compound; symmetry; case; method; result
TiNb2C3; C2/m, No. 12; spin-orbit: if heavy; isotropic Eliashberg theory in r²SCAN; superconducting temperature by isotropic Eliashberg theory in r2SCAN, with any correction for spin-orbit coupling 8.0 K
La5Pd4S; Immm, No. 71; spin-orbit: if heavy; isotropic Eliashberg theory in r²SCAN; superconducting temperature by isotropic Eliashberg theory in r2SCAN, with any correction for spin-orbit coupling 1.4 K
Nb2V2C3; C2/m; -; isotropic Eliashberg theory in r²SCAN; superconducting temperature by isotropic Eliashberg theory in r2SCAN, with any correction for spin-orbit coupling 1.1 K
CoNi4Zn2Si8; I4/m, No. 87; spin-orbit: if heavy; isotropic Eliashberg theory in r²SCAN; superconducting temperature by isotropic Eliashberg theory in r2SCAN, with any correction for spin-orbit coupling 1.2 K
Nb7HTe2; Imm2, No. 44; spin-orbit: if heavy; Eliashberg theory (on r²SCAN's linear response, with PBEsol's spin-orbit correction); "superconducting temperature by isotropic Eliashberg theory in r2SCAN, with any correction for spin-orbit coupling 2.9 K; superconducting temperature by anisotropic Eliashberg theory in r2SCAN, with any correction for spin-orbit coupling 3.1 K; electron-phonon coupling λ 0.65; logarithmic mean energy of the phonons that couple in r2SCAN, with any correction for spin-orbit coupling 13.5 meV; Sommerfeld coefficient γ in r2SCAN, with any correction for spin-orbit coupling 24.32 mJ/(mol K²); London penetration depth without defects in r2SCAN, with any correction for spin-orbit coupling 78 nm"
Nb2CN; P63/mmc; spin-orbit: if heavy; isotropic Eliashberg theory in r²SCAN; superconducting temperature by isotropic Eliashberg theory in r2SCAN, with any correction for spin-orbit coupling 7.1 K
ZrB12; Fm-3m, No. 225; spin-orbit: if heavy; isotropic Eliashberg theory in r²SCAN; superconducting temperature by isotropic Eliashberg theory in r2SCAN, with any correction for spin-orbit coupling 5.2 K
YSc2Rh4Al; P4/mmm, No. 123; spin-orbit: if heavy; isotropic Eliashberg theory in r²SCAN; superconducting temperature by isotropic Eliashberg theory in r2SCAN, with any correction for spin-orbit coupling 0.0 K
TiTa3B8; P6/mmm, No. 191; spin-orbit: if heavy; Eliashberg theory (on r²SCAN's linear response, with PBEsol's spin-orbit correction); "superconducting temperature by isotropic Eliashberg theory in r2SCAN, with any correction for spin-orbit coupling 3.2 K; superconducting temperature by anisotropic Eliashberg theory in r2SCAN, with any correction for spin-orbit coupling 3.5 K; electron-phonon coupling λ 0.55; logarithmic mean energy of the phonons that couple 30.2 meV; Sommerfeld coefficient γ in r2SCAN, with any correction for spin-orbit coupling 11.16 mJ/(mol K²); London penetration depth without defects in r2SCAN, with any correction for spin-orbit coupling 34 nm"
NiBe3; P21/m; -; isotropic Eliashberg theory in r²SCAN; superconducting temperature by isotropic Eliashberg theory in r2SCAN, with any correction for spin-orbit coupling 0.4 K
β″-MgAl3; -; spin-orbit: if heavy; isotropic Eliashberg theory in r²SCAN; superconducting temperature by isotropic Eliashberg theory in r2SCAN, with any correction for spin-orbit coupling 0.4 K
Sc3Rh4Al; R-3m, No. 166; -; isotropic Eliashberg theory in r²SCAN; superconducting temperature by isotropic Eliashberg theory in r2SCAN, with any correction for spin-orbit coupling 0.0 K
NiAs-type ScTe; P63/mmc, No. 194; spin-orbit: if heavy; Eliashberg theory (on r²SCAN's linear response, with PBEsol's spin-orbit correction); "superconducting temperature by isotropic Eliashberg theory in r2SCAN, with any correction for spin-orbit coupling 0.0 K; superconducting temperature by anisotropic Eliashberg theory in r2SCAN, with any correction for spin-orbit coupling 0.0 K; electron-phonon coupling λ in r2SCAN, with any correction for spin-orbit coupling 0.34; logarithmic mean energy of the phonons that couple in r2SCAN, with any correction for spin-orbit coupling 14.7 meV; Sommerfeld coefficient γ in r2SCAN, with any correction for spin-orbit coupling 4.24 mJ/(mol K²); product of λ and the phonons' mean square energy in r2SCAN, with any correction for spin-orbit coupling 105 meV²"
TiPt5Hg2; P4/mmm; spin-orbit: if heavy; Eliashberg theory (on r²SCAN's linear response, with PBEsol's spin-orbit correction); "superconducting temperature by isotropic Eliashberg theory in r2SCAN, with any correction for spin-orbit coupling 0.0 K; superconducting temperature by anisotropic Eliashberg theory in r2SCAN, with any correction for spin-orbit coupling 0.0 K; electron-phonon coupling λ in r2SCAN, with any correction for spin-orbit coupling 0.20; logarithmic mean energy of the phonons that couple in r2SCAN, with any correction for spin-orbit coupling 8.1 meV; Sommerfeld coefficient γ in r2SCAN, with any correction for spin-orbit coupling 4.37 mJ/(mol K²); product of λ and the phonons' mean square energy 25 meV²"
VCoB3; Cmcm, No. 63; spin-orbit: if heavy; isotropic Eliashberg theory in r²SCAN; superconducting temperature by isotropic Eliashberg theory in r2SCAN, with any correction for spin-orbit coupling 0.0 K
KLiC12; P6/mmm; spin-orbit: if heavy; isotropic Eliashberg theory in r²SCAN; superconducting temperature by isotropic Eliashberg theory in r2SCAN, with any correction for spin-orbit coupling 5.4 K
Ti2Be17; R-3m; spin-orbit: if heavy; isotropic Eliashberg theory in r²SCAN; superconducting temperature by isotropic Eliashberg theory in r2SCAN, with any correction for spin-orbit coupling 0.0 K
CaZr2MoIn2; P4/mmm, No. 123; spin-orbit: if heavy; isotropic Eliashberg theory in r²SCAN; superconducting temperature by isotropic Eliashberg theory in r2SCAN, with any correction for spin-orbit coupling 1.3 K
TlSn2SbTe2; P-3m1; spin-orbit: if heavy; Eliashberg theory (on r²SCAN's linear response, with PBEsol's spin-orbit correction); "superconducting temperature by isotropic Eliashberg theory in r2SCAN, with any correction for spin-orbit coupling 5.5 K; superconducting temperature by anisotropic Eliashberg theory in r2SCAN, with any correction for spin-orbit coupling 5.6 K; electron-phonon coupling λ in r2SCAN, with any correction for spin-orbit coupling 1.06; logarithmic mean energy of the phonons that couple in r2SCAN, with any correction for spin-orbit coupling 7.2 meV; Sommerfeld coefficient γ in r2SCAN, with any correction for spin-orbit coupling 16.34 mJ/(mol K²); London penetration depth without defects in r2SCAN, with any correction for spin-orbit coupling 81 nm"
Sc4Ir8Al3Si; Pm-3m, No. 221; spin-orbit: if heavy; Eliashberg theory (on r²SCAN's linear response, with PBEsol's spin-orbit correction); "superconducting temperature by isotropic Eliashberg theory in r2SCAN, with any correction for spin-orbit coupling 0.0 K; superconducting temperature by anisotropic Eliashberg theory in r2SCAN, with any correction for spin-orbit coupling 0.0 K; electron-phonon coupling λ in r2SCAN, with any correction for spin-orbit coupling 0.20; logarithmic mean energy of the phonons that couple in r2SCAN, with any correction for spin-orbit coupling 14.1 meV; Sommerfeld coefficient γ in r2SCAN, with any correction for spin-orbit coupling 18.76 mJ/(mol K²); product of λ and the phonons' mean square energy 88 meV²"
ScZr3N4; Pm-3m, No. 221; -; isotropic Eliashberg theory in r²SCAN; superconducting temperature by isotropic Eliashberg theory in r2SCAN, with any correction for spin-orbit coupling 5.6 K
Ti3Co3BeB2; P-62m; spin-orbit: if heavy; isotropic Eliashberg theory in r²SCAN; superconducting temperature by isotropic Eliashberg theory in r2SCAN, with any correction for spin-orbit coupling 0.0 K
TiV2C3; C2/m, No. 12; spin-orbit: if heavy; isotropic Eliashberg theory in r²SCAN; superconducting temperature by isotropic Eliashberg theory in r2SCAN, with any correction for spin-orbit coupling 9.2 K
Hf4TaMo7; R-3m, No. 166; spin-orbit: if heavy; Eliashberg theory (on r²SCAN's linear response, with PBEsol's spin-orbit correction); "superconducting temperature by isotropic Eliashberg theory in r2SCAN, with any correction for spin-orbit coupling 0.0 K; superconducting temperature by anisotropic Eliashberg theory in r2SCAN, with any correction for spin-orbit coupling 0.0 K; electron-phonon coupling λ in r2SCAN, with any correction for spin-orbit coupling 0.28; logarithmic mean energy of the phonons that couple in r2SCAN, with any correction for spin-orbit coupling 17.8 meV; Sommerfeld coefficient γ in r2SCAN, with any correction for spin-orbit coupling 18.14 mJ/(mol K²); product of λ and the phonons' mean square energy 116 meV²"
RbMnN2; Fd-3m; -; isotropic Eliashberg theory in r²SCAN; superconducting temperature by isotropic Eliashberg theory in r2SCAN, with any correction for spin-orbit coupling 14.1 K
SrLaZnTl; F-43m, No. 216; spin-orbit: if heavy; Eliashberg theory (on r²SCAN's linear response, with PBEsol's spin-orbit correction); "superconducting temperature by isotropic Eliashberg theory in r2SCAN, with any correction for spin-orbit coupling 0.0 K; superconducting temperature by anisotropic Eliashberg theory in r2SCAN, with any correction for spin-orbit coupling 0.0 K; electron-phonon coupling λ in r2SCAN, with any correction for spin-orbit coupling 0.27; logarithmic mean energy of the phonons that couple in r2SCAN, with any correction for spin-orbit coupling 8.1 meV; Sommerfeld coefficient γ in r2SCAN, with any correction for spin-orbit coupling 4.00 mJ/(mol K²); product of λ and the phonons' mean square energy 23 meV²"
CuBe2; Fd-3m, No. 227; spin-orbit: if heavy; isotropic Eliashberg theory in r²SCAN; superconducting temperature by isotropic Eliashberg theory in r2SCAN, with any correction for spin-orbit coupling 0.0 K
Ta2VWRe4; R-3m, No. 166; spin-orbit: if heavy; Eliashberg theory (on r²SCAN's linear response, with PBEsol's spin-orbit correction); "superconducting temperature by isotropic Eliashberg theory in r2SCAN, with any correction for spin-orbit coupling 0.6 K; superconducting temperature by anisotropic Eliashberg theory in r2SCAN, with any correction for spin-orbit coupling 0.9 K; electron-phonon coupling λ in r2SCAN, with any correction for spin-orbit coupling 0.42; logarithmic mean energy of the phonons that couple in r2SCAN, with any correction for spin-orbit coupling 21.4 meV; Sommerfeld coefficient γ in r2SCAN, with any correction for spin-orbit coupling 13.59 mJ/(mol K²); London penetration depth without defects in r2SCAN, with any correction for spin-orbit coupling 57 nm"
BaZn2Ga2; I4/mmm, No. 139; spin-orbit: if heavy; isotropic Eliashberg theory in r²SCAN; superconducting temperature by isotropic Eliashberg theory in r2SCAN, with any correction for spin-orbit coupling 1.6 K
NiBe7; Fm-3m; spin-orbit: if heavy; isotropic Eliashberg theory in r²SCAN; superconducting temperature by isotropic Eliashberg theory in r2SCAN, with any correction for spin-orbit coupling 0.8 K
CaSn4; Cmcm, No. 63; spin-orbit: if heavy; Eliashberg theory (on r²SCAN's linear response, with PBEsol's spin-orbit correction); "superconducting temperature by isotropic Eliashberg theory in r2SCAN, with any correction for spin-orbit coupling 4.9 K; superconducting temperature by anisotropic Eliashberg theory in r2SCAN, with any correction for spin-orbit coupling 4.9 K; electron-phonon coupling λ 0.97; logarithmic mean energy of the phonons that couple 7.7 meV; Sommerfeld coefficient γ in r2SCAN, with any correction for spin-orbit coupling 11.16 mJ/(mol K²); London penetration depth without defects in r2SCAN, with any correction for spin-orbit coupling 51 nm"
Be3Al5B4; P-43m, No. 215; spin-orbit: if heavy; isotropic Eliashberg theory in r²SCAN; superconducting temperature by isotropic Eliashberg theory in r2SCAN, with any correction for spin-orbit coupling 0.1 K